bilayer of PtSSe (S-Pt-Se from the bottom) on H-MoTe2 in AbA CbA stacking, sites lettered from the bottom, anions in capitals, strained to a common lattice by HSE06-D3(BJ) on r²SCAN+rVV10 geometries (remark: not checked against measurements; sensitive to the layer spacing, which this method didn't relax) -> total energy relative to the AbA BaC configuration -9.70 meV per unit cell
an antiparallel bilayer of ZrS2 on H-MoTe2 in AbA AcB stacking, sites lettered from the bottom, anions in capitals, strained to a common lattice by optB86b-vdW (remark: not checked against measurements; rough, as the gap is nearly or fully closed; sensitive to the choice of valence shells) -> total energy relative to the AbA BaC configuration 69.04 meV per unit cell, van der Waals gap (distance between facing atomic planes) 3.729 angstrom
antiparallel bilayer of HfS2 on H-MoTe2 midway between AbA BaC and AbA CbA stacking, sites lettered from the bottom, anions in capitals, strained to a common lattice by r²SCAN+rVV10 (remark: not checked against measurements; rough, as the gap is nearly or fully closed) -> total energy relative to the AbA BaC configuration 9.66 meV per unit cell, van der Waals gap (distance between facing atomic planes) 3.416 angstrom, change in electrostatic potential from the bottom vacuum to the top vacuum -139.0 mV
an antiparallel bilayer of PtS2 on H-MoTe2 midway between AbA BaC and AbA CbA stacking, sites lettered from the bottom, anions in capitals, strained to a common lattice by HSE06-D3(BJ) on r²SCAN+rVV10 geometries (remark: not checked against measurements; sensitive to the layer spacing, which this method didn't relax) -> total energy relative to the AbA BaC configuration 35.65 meV per unit cell
vdW heterojunction of 1L MgCl2 on 1L H-MoTe2 with antiparallel AbA-AcB stacking order, sites lettered from the bottom, anions in capitals, strained to a common lattice by HSE06-D3(BJ) on r²SCAN+rVV10 geometries (remark: not checked against measurements; sensitive to the layer spacing, which this method didn't relax) -> total energy relative to the AbA BaC configuration 80.80 meV per unit cell